Simulation summary

1. gas-phase protolysis Ti(CH3)2Cp2 + CH3OH → Ti(CH3O)(CH3)2Cp + CpH: transition-state theory with Eckart tunneling on PBE0-D3(BJ)//ωB97X-D3(BJ) (remark: the same calculation in ωB97M-V missed its lab check on rates; part of the path wasn't followed, so the barrier may be higher) log10 of the high-pressure-limit rate constant (cm³ molecule⁻¹ s⁻¹) at 100 °C -24.2, log10 of the high-pressure-limit rate constant (cm³ molecule⁻¹ s⁻¹) at 200 °C -22.2, log10 of the high-pressure-limit rate constant (cm³ molecule⁻¹ s⁻¹) at 300 °C -20.8, log10 of the high-pressure-limit rate constant (cm³ molecule⁻¹ s⁻¹) at 400 °C -19.7